{"formula": "amorphous In-Ga-Zn oxide (In:Ga:Zn = 2:3:1)", "case": "Zn atom (bonded to 4 O; 3.24 Å from the defect) at an O vacancy (charge +2; the missing O was bonded to 2 Ga and 1 Zn; nearest metals Zn at 2.2 Å, In at 2.5 Å, Ga at 2.7 Å, Ga at 3.0 Å and Zn at 3.2 Å)", "xc": "DFT-r2SCAN", "remark": "not checked against measurements; a learned potential made the glass; without the cell's charged background, about 0.2 eV higher per unit of positive charge; with the core hole its sign may differ", "Zn 1s binding energy shift in the initial-state approximation, relative to the Zn mean in the pristine film [eV]": -0.14, "initial-state contribution to the Zn 1s binding energy shift, referenced to the same atom with no defect present [eV]": -0.12}
{"formula": "non-crystalline Ga-Zn oxide of metal composition Ga:Zn = 1:1", "case": "Zn atom (bonded to 4 O; 3.80 Å from the defect) at an O vacancy holding two H (charge 0; as two H on metals; the missing O was bonded to 1 Ga and 2 Zn; nearest metals Ga at 1.8 Å, Zn at 2.0 Å, Zn at 2.1 Å, Zn at 2.8 Å and Zn at 3.7 Å)", "xc": "DFT-r2SCAN", "remark": "not checked against measurements; a learned potential made the glass; with the core hole its sign may differ", "Zn 1s binding energy shift in the initial-state approximation, relative to the Zn mean in the pristine film [eV]": -0.17, "initial-state contribution to the Zn 1s binding energy shift, referenced to the same atom with no defect present [eV]": 0.40}
{"formula": "amorphous InGaZnO4 of low density (4.75 g/cm³)", "case": "Zn atom (bonded to 4 O; 2.47 Å from the defect) at an O vacancy (charge +2; the missing O was bonded to 1 In and 3 Zn; nearest metals Zn at 2.0 Å, Zn at 2.5 Å, In at 2.5 Å, Zn at 2.9 Å and Zn at 3.2 Å)", "xc": "DFT-r2SCAN", "remark": "not checked against measurements; a learned potential made the glass; without the cell's charged background, about 0.2 eV higher per unit of positive charge; with the core hole its sign may differ", "Zn 1s binding energy shift in the initial-state approximation, relative to the Zn mean in the pristine film [eV]": 0.28, "initial-state contribution to the Zn 1s binding energy shift, referenced to the same atom with no defect present [eV]": 0.13}
{"formula": "non-crystalline In-Zn oxide of metal composition In:Zn = 1:5", "case": "Zn atom (bonded to 5 O; to 4 O without the defect; 3.71 Å from the defect) at an O vacancy holding one H (charge -1; as H on metal; the missing O was bonded to 2 In and 1 Zn; nearest metals In at 1.7 Å, Zn at 1.8 Å, In at 2.6 Å, Zn at 2.8 Å and In at 3.0 Å)", "xc": "DFT-r2SCAN", "remark": "not checked against measurements; a learned potential made the glass; it may ionize in a larger cell; metals trap two of the electrons, and in HSE06 such forms are almost never as stable as charge +1; without the cell's charged background, about 0.2 eV higher per unit of positive charge; with the core hole its sign may differ", "Zn 1s binding energy shift in the initial-state approximation, relative to the Zn mean in the pristine film [eV]": -0.32, "initial-state contribution to the Zn 1s binding energy shift, referenced to the same atom with no defect present [eV]": -0.14}